Calculations on GeO₈Si₂Sn in Pm, No. 6 with PBEsol yield a directionally averaged hole effective mass (harmonic mean) of 1.371 m₀, a Voigt–Reuss–Hill shear modulus of 142.8 GPa, a Young's modulus E in the Hill approximation of 358.9 GPa, a highest Gamma-point phonon wavenumber of the calculated cell of 874.8 1/cm, a ΔE_mix vs. Pmn21 SnSiO₄ and Pmn21 GeSiO₄ of 16.33 meV/atom and a Voigt-Reuss-Hill Poisson ratio ν_VRH of 0.257.
With GLLB-SC, we obtain for a sheet of HfS3 in P21/m (1 layer) a directionally averaged hole effective mass (harmonic mean) of 0.521 m₀.
With r²SCAN, we obtain for NaBiSO in I41md a directionally averaged hole effective mass (harmonic mean) of 0.333 m₀.
Calculations on GeMg₂N₄Si in Pc, No. 7 with LDA yield a directionally averaged hole effective mass (harmonic mean) of 1.514 m₀.
With r²SCAN+D3(BJ), we obtain for a sheet of In6Se5S in Cm (2 layers) a directionally averaged hole effective mass (harmonic mean) of 3.675 m₀.
With PBEsol, we obtain for Al₃B₂InN₆ in P1, No. 1 a directionally averaged hole effective mass (harmonic mean) of 0.925 m₀, a Voigt–Reuss–Hill shear modulus of 139.2 GPa, a Young's modulus E in the Hill approximation of 348.1 GPa, a highest Gamma-point phonon wavenumber of the calculated cell of 920.5 1/cm, a ΔE_mix vs. Cm AlInN₂ and Cm AlBN₂ of 46.62 meV/atom and a Voigt-Reuss-Hill Poisson ratio ν_VRH of 0.250.
Calculations on CdMgS₂Se₂Zn₂ in Cm, No. 8 with LDA yield a directionally averaged hole effective mass (harmonic mean) of 0.319 m₀ and a ΔE_mix vs. Cm MgCdZn₂Se₄ and Cm MgCdZn₂S₄ of 1.676 meV/atom.
Calculations on BiNbO₆Sn₂ in R3, No. 146 with r²SCAN+rVV10 yield a directionally averaged hole effective mass (harmonic mean) of 0.598 m₀.